First-principles data

With DFT (PBEsol), we obtain for TmCuGe [P63mc] (+1.2% uniaxial strain along [11-20]) a mean lateral strain ε_lat of -0.550 %.